Simulation summary

aqueous [Ce(C8H4O4)(H2O)8]⁺, tricapped trigonal prismatic, doublet, ligand bound by 1 carboxyl O; ligand, in any protonation state: phthalate
functional: ωB97M-V/SMD//B3LYP-D4 with no outer waters
intrinsic atomic orbital (IAO) charge of the Ce atom: 1.45 e
intrinsic atomic orbital charge on the phthalate ligand: -1.41 e
mean IAO charge of the aqua ligands: 0.12 e
max q_IAO(H): 0.427 e
Nα − Nβ on Ce: 1.01

[Ce(C5H7NO4)(H2O)5]+ in aqueous media, square antiprismatic, doublet, ligand bound by 1 amine N and 2 carboxyl O; ligand, in any protonation state: L-glutamate
functional: ωB97M-V/SMD//B3LYP-D4 with no outer waters
intrinsic atomic orbital (IAO) charge of the Ce atom: 1.44 e
intrinsic atomic orbital charge on the L-glutamate ligand: -1.17 e
mean IAO charge of the aqua ligands: 0.15 e
max q_IAO(H): 0.429 e
Nα − Nβ on Ce: 1.01